Computed values

orthorhombic BaHgIn (space group Imm2) by r2SCAN, from the optical spectrum → Drude plasma frequency 2.47 eV
tetragonal NbW$_{2}$Al (space group P4$_{2}$/mmc), wavelength: 633, thickness: 10 by PBEsol, from the optical spectrum → Drude plasma frequency 2.90 eV
orthorhombic LiPdGe$_{2}$ (space group Pbam), wavelength: 800, thickness: 10 by r2SCAN, from the optical spectrum → Drude plasma frequency 3.05 eV
K3Cu4S4 (space group C2/m) by r2SCAN+rVV10, from the optical spectrum → Drude plasma frequency 2.00 eV
tetragonal ZrSiSe (space group P4/nmm) by r2SCAN+rVV10, from the optical spectrum → Drude plasma frequency 2.07 eV
cubic BaSbO$_{3}$ (space group Pm$\bar{3}$m) by r2SCAN, from the optical spectrum → Drude plasma frequency 4.19 eV
cubic Li$_{2}$InGe (space group Fm$\bar{3}$m) by r2SCAN, from the optical spectrum → Drude plasma frequency 7.37 eV
tetragonal SrMg$_{3}$Ga (space group P4/nmm), wavelength: 300, thickness: 10 by PBEsol, from the optical spectrum → Drude plasma frequency 3.48 eV
L12 YPt$_{3}$ (space group Pm$\bar{3}$m) by r2SCAN, from the optical spectrum → Drude plasma frequency 5.06 eV
tetragonal Zr$_{2}$CuSb$_{3}$ (space group P$\bar{4}$m2) by r2SCAN+rVV10, from the optical spectrum → Drude plasma frequency 3.62 eV
orthorhombic Lu$_{2}$Pt (space group Pnma) by r2SCAN, from the optical spectrum → Drude plasma frequency 2.48 eV
Zr$_{2}$InC MAX phase by r2SCAN, from the optical spectrum → Drude plasma frequency 3.84 eV
tetragonal Pt$_{3}$Al$_{4}$ (space group P4/mmm) by r2SCAN, from the optical spectrum → Drude plasma frequency 6.81 eV
monoclinic NbSe$_{3}$ (space group P2$_{1}$/m) by r2SCAN+rVV10, from the optical spectrum → Drude plasma frequency 4.69 eV
TlTaSe2 (space group P-6m2) by r2SCAN+rVV10, from the optical spectrum → Drude plasma frequency 3.84 eV
ZrMoP2 (space group Imm2) by r2SCAN, from the optical spectrum → Drude plasma frequency 1.63 eV
orthorhombic BaNiSn$_{2}$ (space group Cmcm) by r2SCAN, from the optical spectrum → Drude plasma frequency 3.92 eV
tetragonal Li$_{2}$Hg$_{2}$In (space group P4/mbm) by r2SCAN, from the optical spectrum → Drude plasma frequency 6.51 eV
orthorhombic LiRuO$_{2}$ (space group Pnnm) by r2SCAN, from the optical spectrum → Drude plasma frequency 3.67 eV
cubic CuCdSb (space group F$\bar{4}$3m) by r2SCAN+rVV10, from the optical spectrum → Drude plasma frequency 5.01 eV
hexagonal LuPdIn (space group P$\bar{6}$2m) by r2SCAN, from the optical spectrum → Drude plasma frequency 4.06 eV
tetragonal BaAl$_{6}$Ge$_{2}$ (space group P4/mmm) by r2SCAN, from the optical spectrum → Drude plasma frequency 5.74 eV
Cu2NiSn (space group F-43m) by r2SCAN+rVV10, from the optical spectrum → Drude plasma frequency 7.66 eV
orthorhombic NaHg (space group Pmma), wavelength: 800, thickness: 10 by PBEsol, from the optical spectrum → Drude plasma frequency 6.71 eV